Calculations on a Zn atom (with a share of the trapped electrons; neighbours O at 1.97, 2.02 and 2.07 Å; nearest metal Zn at 2.38 Å; 2.65 Å from the defect) at interstitial H (charge -1; as a hydroxyl; nearest metals Zn at 2.5 Å, Ga at 2.7 Å, Zn at 2.7 Å, In at 2.8 Å and Zn at 2.8 Å) in amorphous InGaZnO4 with r²SCAN ΔSCF (remark: not checked against measurements; a learned potential made the glass; metals trap two of the electrons, and in HSE06 such forms are almost never as stable as charge +1; includes a lasting rearrangement of the glass; without the cell's charged background, about 0.2 eV higher per unit of positive charge) yield a Zn 2p core-level shift (CLS) from the mean Zn binding energy in the pristine film of 0.18 eV.